[r2SCAN+rVV10//rev-vdW-DF2] Ta(CH3)3Cl2* → Ta(CH2)(CH3)2Cl2* + H* on Cl-precovered, Si-terminated TaSi2(10-12) (7.9 Cl/nm²), periodic surface cell of 1.53 square nanometres (remark: the same calculation in rev-vdW-DF2 missed its lab check on clean surfaces' barriers; the surface itself rearranges; counts from the reactant's rearranged layer; the top may be too high, as its layer is in a higher form than the reactant's; may include a further rebuilding of the surface): transition-state energy referenced to the vapor-phase reactant = 1.99 eV
[r2SCAN+rVV10//rev-vdW-DF2] the reaction HCHO* → HCO* + H* on Ru(0001) precovered with 1.3 hfac per nm², 1.59 nm² cell, hfac: hexafluoroacetylacetonate (remark: the same calculation in rev-vdW-DF2 missed its lab check on clean surfaces' barriers; any barrier to entering the layer is left out): transition-state energy referenced to the vapor-phase reactant = -1.56 eV